* GaAl2PN2 (P3m1): r2SCAN meta-GGA average DOS within approximately ±0.2 eV of the Fermi level 0.078 states/eV per atom
* CdZn3Te4 (R3m, no. 160): r2SCAN meta-GGA frequency of the lowest Γ-point optical mode (negative values denote imaginary frequencies) 28.65 cm^-1, average lattice thermal conductivity at 300 K 6.644 W m-1 K-1, κ_lat ⊥ c at 300 K 7.328 W m-1 K-1, lattice thermal conductivity κL along c at 300 K 5.274 W m-1 K-1, isotopically pure lattice thermal conductivity κ_pure at 300 K, averaged over x, y and z 6.835 W m-1 K-1
* orthorhombic SiS2 (Ibam), +1.5% uniaxial strain along [100]: DFT-LDA computed Eg 2.72 eV
* SrBiAsO6 (P312, no. 149), (0001) biaxial strain, ε = -2.4%: DFT (PBEsol) atomic volume 13.8 Å^3/atom